Crystal  Symmetry  Case  Functional  Result
Co$_2$Al$_3$  No. 139  -  v2-sregTM  density of states within about 0.2 eV of the Fermi energy 0.273 states/eV per atom; spin polarization near the Fermi level 58.16 %; maximum local spin moment 0.661 μ_B
SrCuGaSi$_2$  No. 119  -  DFT (PBEsol)  lowest Γ-point phonon frequency excluding acoustic modes (imaginary reported as negative) -47.54 cm⁻¹
Ir3Pt  R-3m  (11-20) surface, 4.1 Å film  r2SCAN meta-GGA  average nearest-neighbor distance 2.576 Å; extent of the slab's atomic coordinates along the surface normal 2.716 Å; shortest nearest-neighbor distance 2.467 Å
BeZn3Te4  I-42m  Sb substituting for Te, 1 in 16  r2SCAN meta-GGA  lattice constant a 5.968 Å; lattice parameter c 12.09 Å; mean dopant-site bond length (CN = 4) 2.562 Å; change in cell volume per atom -0.215 %
In2GeTe  I-42d  (110) surface, 4.5 Å film  DFT-LDA  CBM depth below vacuum 3.85 eV
Ru$_3$Pt  No. 194  Cu$_{Ru}$ defect, 1 out of 18  DFT (PBEsol)  density of states within about 0.4 eV of the Fermi energy 1.067 states/eV per atom
Sr$_2$CoAuN  No. 123  Ga$_{Au}$ defect, 1 out of 6  r2SCAN meta-GGA  substitutional energy 1.16 eV
PtAu$_2$Cu$_3$  No. 12  neutral O$_{i}$ defect, 36-atom simulation cell  DFT (PBEsol)  density of states within about 0.4 eV of the Fermi energy 0.353 states/eV per atom
Pb4SSe3  P21/m  -  DFT (PBEsol)  G$_H$ 30.83 GPa; Young's modulus E in the Hill approximation 77.95 GPa; ν (Hill average) 0.264; longitudinal wave speed c$_L$ in a polycrystal 3.423 km s⁻¹; transverse elastic wave velocity in the polycrystal 1.938 km s⁻¹
TaAl$_2$  No. 62  Zr$_{Ta}$ defect, 1 out of 8  r2SCAN+rVV10  substitutional energy -0.60 eV
InGaB2P4  Amm2  -  DFT-LDA  calculated energy gap between occupied and unoccupied states 0.000 eV
VGaO$_3$  No. 194  In$_{Ga}$ defect, 1 out of 8  HSE06 hybrid DFT  calculated energy gap between occupied and unoccupied states 2.044 eV; net μ$_{spin}$ per cell 16 μ_B; maximum local spin moment 1.906 μ_B
Ca2PtSi  P21/m  -  PET-OMAD-S (machine-learned potential)  formation energy from the elements -0.79 eV/atom
BaIr$_4$Ge$_6$ (001)  No. 121  slab thickness = 9.0 Å  SevenNet-0 (machine-learned potential)  surface energy σ 0.55 J m⁻²
Ti$_5$CuAl$_4$ (101)  No. 123  slab thickness = 8.3 Å  r2SCAN meta-GGA  density of states within about 0.2 eV of the Fermi energy 1.024 states/eV per atom
Y$_3$NbRu$_4$  No. 123  neutral Vac$_{Ru}$ defect (9-fold site), 32-atom simulation cell  HSE06 hybrid DFT  density of states within about 0.4 eV of the Fermi energy 0.431 states/eV per atom